{"compound": "LaYO3", "space_group": "Ibca", "system": "(111) surface, ending in 2 O over O", "method": "r2SCAN", "energy of occupied surface states above the valence band maximum [eV]": 0.43, "depth of empty surface states below the conduction band minimum [eV]": 0.48, "tensile surface stress τ averaged over in-plane directions [N/m]": 0.7}
{"compound": "cubic Y2O3", "space_group": "Ia-3", "system": "interstitial O next to interstitial O", "method": "r2SCAN", "remark": "O_i–O_i(-4) is lower with its parts further apart", "E_bind (O_i[2-] + O_i[2-] → (O_i–O_i)[4-], energy cost of separating the pair) [eV]": -1.30}